DFT results

Formula, Space group, System, experiment, Theory, Remark, Result
ordered Zr₀.₂₅Ti₀.₇₅Si₂, "Pmm2, No. 25", -, -, PBE+SOC, -, density of states within about 0.4 eV of the Fermi level 0.271 states/eV per atom
ZrVS₄, "Pc, No. 7", ferromagnetic, -, DFT (r2SCAN), -, theoretical band gap 0.2 eV
Sr2HfTiO6, Pmm2, -, -, DFT (r2SCAN), doubtful: it includes the strain energy of another functional's geometry, formation energy -3.6 eV per atom
GeSi₂N₄, "Pm, No. 6", "biaxially strained by -3.6% in the (100) plane, cell otherwise fixed", -, HSE06@PBE, -, theoretical smallest direct gap 5.961 eV
ordered PbS₀.₂₅Se₀.₅Te₀.₂₅, "Cm, No. 8", -, -, DFT (PBEsol), -, shortest distance from Se to its first shell of neighbours 3.045 Å; longest distance from Se to its first shell of neighbours 3.096 Å
ordered SnSe₀.₂₅S₁.₇₅, -, two-dimensional (2D) nanosheet, -, HSE06@PBE, -, theoretical smallest direct gap 2.212 eV
copper(I) sulfide (Cu₂S), "P4₃2₁2, No. 96", +0.5% axial strain in the [110] direction, "unstrained Cu2S (α, orthorhombic): hole mass = 1.8 m_e", DFT-LDA, doubtful, hole mass (harmonic mean over directions) 1.051 m_e
MnGeS₂, "Pmmm, No. 47", -, -, PET-OMat-S (machine-learned potential), -, formation energy -0.3 eV per atom
AlB₃N₄, "C2/m, No. 12", "biaxially strained by +1% in the (001) plane, cell otherwise fixed", -, PBE0@PBE, -, theoretical smallest direct gap 4.857 eV
Ru2PtNi, P3m1, -, -, DFT (PBEsol), -, volume 13 Å³ per atom
ordered Mg₀.₅Cd₀.₅Co₂O₄, "F4̄3m, No. 216", ε_biax = -1.5% in the (110) plane, -, DFT (PBE), -, "energy relative to the unstrained cell 4.360 meV/atom; mean in-plane stress, positive in tension -4.362 GPa"
FeAuGa₂, "P4/mmm, No. 123", -, -, DFT (PBEsol), -, elastic constant C33 152.0 GPa; elastic constant C44 1.18 GPa; Poisson's ratio (Hill average) 0.445